Computed values

G0W0@r2SCAN predicts that CsCl-type rhodium aluminide has a τe at 2 eV (G₀W₀) of 5.4 fs, a G0W0 electron inelastic mean free path at 2 eV of 6.0 nm, a G0W0 electron inelastic mean free path at 5 eV of 2.9 nm, a G0W0 quasiparticle lifetime of holes 2 eV below the Fermi level of 12.7 fs and a hole IMFP at 2 eV (G0W0) of 6.8 nm.
G0W0@r2SCAN predicts that HfScN₂ (space group P6₃/mmc) (start: r²SCAN) has a τe at 2 eV (G₀W₀) of 7.5 fs, a G0W0 electron inelastic mean free path at 2 eV of 2.6 nm, a G0W0 quasiparticle lifetime of holes 2 eV below the Fermi level of 7.8 fs, a hole IMFP at 2 eV (G0W0) of 3.4 nm and a G0W0 electron inelastic mean free path at 5 eV of 0.7 nm.
G0W0@r2SCAN gives CuScSi (space group P6̄2m) a τe at 2 eV (G₀W₀) of 7.8 fs, a G0W0 electron inelastic mean free path at 2 eV of 1.9 nm, a G0W0 electron inelastic mean free path at 5 eV of 0.4 nm, a G0W0 quasiparticle lifetime of holes 2 eV below the Fermi level of 7.9 fs and a hole IMFP at 2 eV (G0W0) of 2.8 nm.
G0W0@r2SCAN gives RhNb₅ (space group Cmmm) (start: r²SCAN) a τe at 2 eV (G₀W₀) of 7.2 fs, a G0W0 electron inelastic mean free path at 2 eV of 3.1 nm, a G0W0 quasiparticle lifetime of holes 2 eV below the Fermi level of 4.4 fs, a hole IMFP at 2 eV (G0W0) of 1.2 nm and a G0W0 electron inelastic mean free path at 5 eV of 0.7 nm.
G0W0@r2SCAN gives tetragonal pentavanadium trisilicide a τe at 2 eV (G₀W₀) of 4.8 fs, a G0W0 electron inelastic mean free path at 2 eV of 0.8 nm, a G0W0 electron inelastic mean free path at 5 eV of 0.3 nm, a G0W0 quasiparticle lifetime of holes 2 eV below the Fermi level of 4.7 fs and a hole IMFP at 2 eV (G0W0) of 0.7 nm.
G0W0@r2SCAN predicts that ZnPtBa₂ (space group Amm2) (start: r²SCAN) has a τe at 2 eV (G₀W₀) of 2.5 fs, a G0W0 electron inelastic mean free path at 2 eV of 1.03 nm, a G0W0 quasiparticle lifetime of holes 2 eV below the Fermi level of 4.9 fs, a hole IMFP at 2 eV (G0W0) of 1.1 nm and a G0W0 electron inelastic mean free path at 5 eV of 0.4 nm.
G0W0@r2SCAN predicts that CdBa (space group Pm3̄m) has a τe at 2 eV (G₀W₀) of 3.91 fs, a G0W0 electron inelastic mean free path at 2 eV of 1.8 nm, a G0W0 electron inelastic mean free path at 5 eV of 0.8 nm, a G0W0 quasiparticle lifetime of holes 2 eV below the Fermi level of 1.4 fs and a hole IMFP at 2 eV (G0W0) of 0.8 nm.
G0W0@r2SCAN gives Ta₂SiC (space group P6₃/mmc) a τe at 2 eV (G₀W₀) of 11.2 fs, a G0W0 electron inelastic mean free path at 2 eV of 6.5 nm, a G0W0 electron inelastic mean free path at 5 eV of 1.0 nm, a G0W0 quasiparticle lifetime of holes 2 eV below the Fermi level of 9.0 fs and a hole IMFP at 2 eV (G0W0) of 5.3 nm.
G0W0@r2SCAN predicts that Zr2Nb2Rh (space group I4/mmm) has a τe at 2 eV (G₀W₀) of 6.5 fs, a G0W0 electron inelastic mean free path at 2 eV of 2.1 nm, a G0W0 electron inelastic mean free path at 5 eV of 0.5 nm, a G0W0 quasiparticle lifetime of holes 2 eV below the Fermi level of 3.9 fs and a hole IMFP at 2 eV (G0W0) of 1.2 nm.
G0W0@r2SCAN predicts that AgCd3 (space group P-6m2) has a τe at 2 eV (G₀W₀) of 18.4 fs, a G0W0 electron inelastic mean free path at 2 eV of 23.6 nm, a G0W0 electron inelastic mean free path at 5 eV of 4.7 nm, a G0W0 quasiparticle lifetime of holes 2 eV below the Fermi level of 11.8 fs and a hole IMFP at 2 eV (G0W0) of 14.6 nm.
G0W0@r2SCAN predicts that Ru₃Re (space group P6₃/mmc) has a τe at 2 eV (G₀W₀) of 9.0 fs, a G0W0 electron inelastic mean free path at 2 eV of 3.04 nm, a G0W0 electron inelastic mean free path at 5 eV of 1.8 nm, a G0W0 quasiparticle lifetime of holes 2 eV below the Fermi level of 8.3 fs and a hole IMFP at 2 eV (G0W0) of 2.8 nm.
G0W0@r2SCAN gives Ta₅Ge₃ (space group I4/mcm) a τe at 2 eV (G₀W₀) of 9.5 fs, a G0W0 electron inelastic mean free path at 2 eV of 3.0 nm, a G0W0 electron inelastic mean free path at 5 eV of 0.6 nm, a G0W0 quasiparticle lifetime of holes 2 eV below the Fermi level of 6.7 fs and a hole IMFP at 2 eV (G0W0) of 1.14 nm.
G0W0@r2SCAN gives Nb2AlC MAX phase (space group P63/mmc) a τe at 2 eV (G₀W₀) of 8.3 fs, a G0W0 electron inelastic mean free path at 2 eV of 3.1 nm, a G0W0 electron inelastic mean free path at 5 eV of 0.8 nm, a G0W0 quasiparticle lifetime of holes 2 eV below the Fermi level of 9.0 fs and a hole IMFP at 2 eV (G0W0) of 2.7 nm.
G0W0@r2SCAN gives Zr₂Se₃ (space group C2/m) a τe at 2 eV (G₀W₀) of 2.9 fs, a G0W0 electron inelastic mean free path at 2 eV of 0.7 nm, a G0W0 electron inelastic mean free path at 5 eV of 0.7 nm, a G0W0 quasiparticle lifetime of holes 2 eV below the Fermi level of 15.3 fs and a hole IMFP at 2 eV (G0W0) of 5.3 nm.
G0W0@r2SCAN predicts that GaIrLa₂ (space group P2₁/m) has a τe at 2 eV (G₀W₀) of 8.5 fs, a G0W0 electron inelastic mean free path at 2 eV of 1.1 nm, a G0W0 electron inelastic mean free path at 5 eV of 0.4 nm, a G0W0 quasiparticle lifetime of holes 2 eV below the Fermi level of 6.8 fs and a hole IMFP at 2 eV (G0W0) of 0.88 nm.
G0W0@r2SCAN gives TaB (tantalum monoboride) (space group Cmcm) a τe at 2 eV (G₀W₀) of 14.3 fs, a G0W0 electron inelastic mean free path at 2 eV of 11.1 nm, a G0W0 electron inelastic mean free path at 5 eV of 1.7 nm, a G0W0 quasiparticle lifetime of holes 2 eV below the Fermi level of 16.7 fs and a hole IMFP at 2 eV (G0W0) of 6.8 nm.
G0W0@r2SCAN predicts that EuGe2-type strontium digermanide has a τe at 2 eV (G₀W₀) of 14.8 fs, a G0W0 electron inelastic mean free path at 2 eV of 8.1 nm, a G0W0 electron inelastic mean free path at 5 eV of 1.9 nm, a G0W0 quasiparticle lifetime of holes 2 eV below the Fermi level of 12.7 fs and a hole IMFP at 2 eV (G0W0) of 7.1 nm.
G0W0@r2SCAN gives SnAg₂Ba₂ (space group C2/c) a τe at 2 eV (G₀W₀) of 5.1 fs, a G0W0 electron inelastic mean free path at 2 eV of 1.6 nm, a G0W0 electron inelastic mean free path at 5 eV of 0.54 nm, a G0W0 quasiparticle lifetime of holes 2 eV below the Fermi level of 5.0 fs and a hole IMFP at 2 eV (G0W0) of 1.8 nm.
G0W0@r2SCAN gives Hf₄MgN₅ (space group I4/m) a τe at 2 eV (G₀W₀) of 8.1 fs, a G0W0 electron inelastic mean free path at 2 eV of 6.1 nm, a G0W0 electron inelastic mean free path at 5 eV of 0.9 nm, a G0W0 quasiparticle lifetime of holes 2 eV below the Fermi level of 4.7 fs and a hole IMFP at 2 eV (G0W0) of 3.8 nm.
G0W0@r2SCAN gives Sr₄NaGe₃ (space group I4/mcm) (start: r²SCAN) a τe at 2 eV (G₀W₀) of 4.0 fs, a G0W0 electron inelastic mean free path at 2 eV of 1.1 nm, a G0W0 quasiparticle lifetime of holes 2 eV below the Fermi level of 1.3 fs, a hole IMFP at 2 eV (G0W0) of 0.4 nm and a G0W0 electron inelastic mean free path at 5 eV of 0.4 nm.
G0W0@r2SCAN gives CdHf₄C₃ (space group P6₃/mmc) a τe at 2 eV (G₀W₀) of 7.9 fs, a G0W0 electron inelastic mean free path at 2 eV of 3.1 nm, a G0W0 electron inelastic mean free path at 5 eV of 1.1 nm, a G0W0 quasiparticle lifetime of holes 2 eV below the Fermi level of 8.6 fs and a hole IMFP at 2 eV (G0W0) of 3.29 nm.
G0W0@r2SCAN gives Al₄Ag (space group R3̄m) a τe at 2 eV (G₀W₀) of 12.6 fs, a G0W0 electron inelastic mean free path at 2 eV of 16.1 nm, a G0W0 electron inelastic mean free path at 5 eV of 3.8 nm, a G0W0 quasiparticle lifetime of holes 2 eV below the Fermi level of 11.1 fs and a hole IMFP at 2 eV (G0W0) of 11.3 nm.
G0W0@r2SCAN gives Au₃Hf (space group Pmmn) a τe at 2 eV (G₀W₀) of 8.3 fs, a G0W0 electron inelastic mean free path at 2 eV of 2.0 nm, a G0W0 electron inelastic mean free path at 5 eV of 0.9 nm, a G0W0 quasiparticle lifetime of holes 2 eV below the Fermi level of 9.0 fs and a hole IMFP at 2 eV (G0W0) of 5.0 nm.
G0W0@r2SCAN predicts that 1T-rhodium ditelluride has a τe at 2 eV (G₀W₀) of 8.9 fs, a G0W0 electron inelastic mean free path at 2 eV of 6.0 nm, a G0W0 electron inelastic mean free path at 5 eV of 2.7 nm, a G0W0 quasiparticle lifetime of holes 2 eV below the Fermi level of 4.5 fs and a hole IMFP at 2 eV (G0W0) of 1.3 nm.
G0W0@r2SCAN predicts that AlAu₂Zr₃ (space group Fd3̄m) has a τe at 2 eV (G₀W₀) of 3.0 fs, a G0W0 electron inelastic mean free path at 2 eV of 0.8 nm, a G0W0 electron inelastic mean free path at 5 eV of 0.25 nm, a G0W0 quasiparticle lifetime of holes 2 eV below the Fermi level of 2.9 fs and a hole IMFP at 2 eV (G0W0) of 0.8 nm.
G0W0@r2SCAN gives RhRu₃ (space group P6₃/mmc) a τe at 2 eV (G₀W₀) of 4.5 fs, a G0W0 electron inelastic mean free path at 2 eV of 3.17 nm, a G0W0 electron inelastic mean free path at 5 eV of 2.0 nm, a G0W0 quasiparticle lifetime of holes 2 eV below the Fermi level of 6.9 fs and a hole IMFP at 2 eV (G0W0) of 2.4 nm.
G0W0@r2SCAN predicts that Al₂Ni₄Ti₃ (space group P3̄m1) has a τe at 2 eV (G₀W₀) of 4.0 fs, a G0W0 electron inelastic mean free path at 2 eV of 0.7 nm, a G0W0 electron inelastic mean free path at 5 eV of 0.67 nm, a G0W0 quasiparticle lifetime of holes 2 eV below the Fermi level of 4.3 fs and a hole IMFP at 2 eV (G0W0) of 0.5 nm.
G0W0@r2SCAN gives Rh₂KAs₂ (space group I4/mmm) a τe at 2 eV (G₀W₀) of 2.8 fs, a G0W0 electron inelastic mean free path at 2 eV of 1.2 nm, a G0W0 electron inelastic mean free path at 5 eV of 1.36 nm, a G0W0 quasiparticle lifetime of holes 2 eV below the Fermi level of 7.7 fs and a hole IMFP at 2 eV (G0W0) of 2.3 nm.
G0W0@r2SCAN gives V2B3 (space group Cmcm) a τe at 2 eV (G₀W₀) of 5.2 fs, a G0W0 electron inelastic mean free path at 2 eV of 1.15 nm, a G0W0 electron inelastic mean free path at 5 eV of 0.4 nm, a G0W0 quasiparticle lifetime of holes 2 eV below the Fermi level of 8.5 fs and a hole IMFP at 2 eV (G0W0) of 2.3 nm.
G0W0@r2SCAN predicts that Sr2Zn3Ge (space group Cm) (start: r²SCAN) has a τe at 2 eV (G₀W₀) of 5.4 fs, a G0W0 electron inelastic mean free path at 2 eV of 2.3 nm, a G0W0 quasiparticle lifetime of holes 2 eV below the Fermi level of 3.7 fs, a hole IMFP at 2 eV (G0W0) of 1.6 nm and a G0W0 electron inelastic mean free path at 5 eV of 0.9 nm.
G0W0@r2SCAN predicts that SnK₂Sb (space group Pbcm) has a τe at 2 eV (G₀W₀) of 4.2 fs, a G0W0 electron inelastic mean free path at 2 eV of 1.4 nm, a G0W0 electron inelastic mean free path at 5 eV of 0.6 nm, a G0W0 quasiparticle lifetime of holes 2 eV below the Fermi level of 5.5 fs and a hole IMFP at 2 eV (G0W0) of 1.0 nm.
G0W0@r2SCAN gives eta-Zn₂Mg a τe at 2 eV (G₀W₀) of 10.7 fs, a G0W0 electron inelastic mean free path at 2 eV of 11.0 nm, a G0W0 electron inelastic mean free path at 5 eV of 2.77 nm, a G0W0 quasiparticle lifetime of holes 2 eV below the Fermi level of 12.7 fs and a hole IMFP at 2 eV (G0W0) of 11.2 nm.